MACE-MPA-0+D3(BJ) (machine-learned potential) gives Zn4TeSe3 (R3m) a bulk modulus of 59 GPa.
DFT-PBE gives Cu2PI (R-3m) (on the lattice of Mn2PI) a density of states within about 0.2 eV of the Fermi level of 0.532 states/eV per atom and a mean Fermi velocity of 6.550 10⁵ m/s.
DFT-PBEsol predicts that an atomically thin sheet of HfPt3Se8 (+0.8% biaxial strain in its plane) has an electron affinity of 4.67 eV.
DFT-PBEsol predicts that Co7Cu (C2/m) (-0.5% uniaxial strain along [001]) has a density of states within about 0.2 eV of the Fermi level of 1.085 states/eV per atom, a spin polarisation near the Fermi level of -71.79 %, a largest spin moment on one atom of 1.666 μB, an energy relative to the unstrained cell of 0.198 meV/atom and a uniaxial stress, positive in tension of -0.869 GPa.